First-principles data

With DFT-r2SCAN, we obtain for BaAg2HfSe4 [I222, orthorhombic] a computed band gap of 1.15 eV.
Calculations on MgRh3In2 [P-3m1, trigonal] with rMS-RPBEl yield a computed band gap of 0.00 eV.
With vdW-DF-cx, we obtain for Zr2GeAsTe2 [P-4m2, tetragonal] a computed band gap of 0.00 eV.
With optB88-vdW, we obtain for Rh2PtAl3 [P4/mmm, tetragonal] (same cell size and shape as Rh2CuAl3) a computed band gap of 0.00 eV.
With DFT-HSE06, we obtain for BaCdIn3 [I-4m2, tetragonal] a computed band gap of 0.00 eV.
Calculations on Au6CdAg [Cmmm, orthorhombic] with DFT-HSE06 yield a computed band gap of 0.00 eV.
Calculations on HfTaB4 [P6/mmm, hexagonal] with DFT-HSE06 yield a computed band gap of 0.00 eV.
With r²SCAN+D3(BJ), we obtain for YFI2 [P6_3/mmc, hexagonal] (biaxially strained by -1.5% in the (11-20) plane) a computed band gap of 2.92 eV.
With optPBE-vdW, we obtain for Hf2Ti3Mn [R-3m, rhombohedral] a computed band gap of 0.00 eV.
With DFT-HSE06, we obtain for ScInAl2N4 [P2/m] a computed band gap of 3.08 eV.
With HSE12, we obtain for RuCoAl [Cmcm, orthorhombic] (biaxially strained by -0.8% in the (001) plane) a computed band gap of 0.00 eV.
With r²SCAN+D3(BJ)+SOC, we obtain for CuHSe [P-1, triclinic] a computed band gap of 0.00 eV.
With DFT (LDA), we obtain for GaAl4P2As3 [I-4m2, tetragonal] (under uniaxial strain of +0.75% in the [110] direction) a computed band gap of 1.41 eV.
With GFN1-xTB (tight binding), we obtain for rhombohedral graphite (carbon) [R-3m, rhombohedral] (under uniaxial strain of +1% in the [11-20] direction) a computed band gap of 0.00 eV. In the lab, unstrained C (phase not stated) shows a band gap of 5.2 eV.
Calculations on Ba4SeTe3 [Cmmm, orthorhombic] (biaxially strained by +0.8% in the (001) plane) with LDA (VWN) yield a computed band gap of 1.53 eV.
With HISS, we obtain for Hg2SeTe [R3m] (+4.5% biaxial strain in the (11-20) plane) a computed band gap of 0.00 eV.
With LDA (VWN), we obtain for CsRbHCl [R3m, rhombohedral] (biaxially strained by -0.8% in the (0001) plane) a computed band gap of 2.82 eV.
Calculations on ScGe2SbSe5 [Cm, monoclinic] with DFT-PBEsol yield a computed band gap of 0.51 eV.
With DFT (LDA), we obtain for VNb2 [Cmmm, orthorhombic] a computed band gap of 0.00 eV.
Calculations on SnGe7C2 [I-4m2, tetragonal] (biaxially strained by +1% in the (100) plane) with DFT-HSE06 yield a computed band gap of 0.00 eV.
With DFT-r2SCAN, we obtain for Mg5S3Se2 [Cm, monoclinic] (biaxially strained by +2.4% in the (001) plane) a computed band gap of 3.53 eV.
Calculations on boron nitride [F-43m, cubic] with GW (G0W0 from PBE) yield a computed band gap of 6.03 eV. Measurements on it find a band gap of 6.4 eV (zincblende, 300 K, indirect).
With r²SCANh, we obtain for Al4NP2As [Pm, monoclinic] (same cell size and shape as Ga4NP2As) a computed band gap of 0.71 eV.
With r²SCAN+SOC, we obtain for Y3PdAg2 [P4/mmm, tetragonal] (under 1.5 GPa) a computed band gap of 0.00 eV.
Calculations on ZnNbF6 [P312] (at 10 GPa) with PBEsol+DMFT yield a computed band gap of 0.93 eV.
Calculations on MgZnHfTiN4 [P2/m, monoclinic] (biaxially strained by +2.4% in the (001) plane) with B1WC yield a computed band gap of 1.82 eV.
With DFT-HSE06, we obtain for FeB-type titanium monosilicide (under +2.25% shear between [100] and [010]) a computed band gap of 0.00 eV. As measured, unstrained TiSi (Pnma) has a band gap of 0 eV (metallic, no gap).
Calculations on TiMo3B4 [Pmm2, orthorhombic] with HSEsol+SOC yield a computed band gap of 0.00 eV.
With HSEsol, we obtain for Ir2TiAl4 [R-3m, rhombohedral] (same cell size and shape as Ir2CuAl4) a computed band gap of 0.00 eV.
Calculations on Ba2SnO4 [Fmmm] (on the lattice of Sr2SnO4) with DFT-HSE06 yield a computed band gap of 5.13 eV.
With HSE06+D3, we obtain for CuAu-ordered CuAlSe2 [P-4m2] (+1.6% uniaxial strain along [110]) a computed band gap of 2.09 eV. When unstrained CuAlSe2 (I-42d) is measured, the band gap is 2.72 eV (298 K, direct).
Calculations on PbZn3SSe3 [P3m1, trigonal] (same cell size and shape as CdZn3SSe3) with DSH yield a computed band gap of 2.03 eV.